Computed values

compound  space group  method  remark  enthalpy of formation [eV per atom]  expt.
PbRh2S6  P-31m  PBEsol  -  -0.3  -
Bi2Te3-type indium(III) telluride  -  PET-MAD-S 1.6 (machine-learned potential)  doubtful: it includes the strain energy of another functional's geometry  -0.4  In2Te3 (F-43m): formation enthalpy = -47.4 kcal/mol (298 K, combustion calorimetry)
NiTaNb2W4  C2/m  PBEsol  -  0.1  -
Cd3SnZnSe5  R3m  r2SCAN  -  -0.6  -